{"compound": "MgIn3Sn2", "space_group": "Cmmm", "method": "r²SCAN", "PDOS(EF) of indium 5s orbitals per eV per atom of In": 0.13, "PDOS(EF) of indium 5p orbitals per eV per atom of In": 0.30, "PDOS(EF) of tin 5s orbitals per eV per atom of Sn": 0.078, "PDOS(EF) of tin 5p orbitals per eV per atom of Sn": 0.46}
{"compound": "Ti2AgAu", "space_group": "Pmma", "method": "r²SCAN", "mean Bader effective charge QB of Ti [e]": 0.88, "mean Bader effective charge QB of Ag [e]": -0.60, "mean Bader effective charge QB of Au [e]": -1.16}
{"compound": "Mn4GaSe8", "space_group": "F-43m", "method": "r²SCAN", "remark": "metallic, and in good metals electrons carry most of the heat", "bulk-to-shear modulus ratio": 2.07, "P-wave velocity VP [km/s]": 3.97, "S-wave velocity VS [km/s]": 2.15, "mean sound speed [km/s]": 2.40, "Debye temp. [K]": 255, "minimum lattice contribution to the thermal conductivity [W/(m K)]": 0.58}
{"compound": "Rb2ZnH4", "space_group": "Pnma", "method": "r²SCAN", "⟨V_Bader⟩(Rb) [Å^3]": 28.7, "⟨V_Bader⟩(Zn) [Å^3]": 16.9, "⟨V_Bader⟩(H) [Å^3]": 13.6}
{"compound": "Au2InGaTe4", "space_group": "I-42m", "method": "r²SCAN+rVV10", "formation energy [eV/atom]": -0.22}
{"compound": "BaLaZn2Ge2", "space_group": "P-3m1", "method": "r²SCAN", "average interband dielectric loss factor ε″ over the 800–2500 nm band": 12}
{"compound": "PdAl2", "space_group": "Fm-3m", "method": "r²SCAN", "average volume per atom [Å^3/atom]": 17.1}
{"compound": "SrThBr6", "space_group": "Pmma", "method": "r²SCAN+rVV10", "bulk-to-shear modulus ratio": 2.29, "P-wave velocity VP [km/s]": 2.86, "S-wave velocity VS [km/s]": 1.50, "mean sound speed [km/s]": 1.68, "Debye temp. [K]": 161, "minimum lattice contribution to the thermal conductivity [W/(m K)]": 0.34}